DFT results

formula & symmetry & case & functional & remark & a$_{iso}$(⁹¹Zr) [MHz] \\
\hline
monoclinic zirconia & P2$_{1}$/c & $\mathrm{Os_{Zr}}$, charge +1, spin 3/2, about C1 symmetry, nucleus: Zr with 7 O at 2.04 to 2.25 Å, 3.22 Å from the atom with the most spin & r²SCAN on HSE06 geometries & hardly checked against measurements for such a metal; the isotropic part is numerically unsure by about 3 MHz; the isotropic part lacks core polarization; in a test radical the isotropic part was over 25% off the all-electron value & -6.90 \\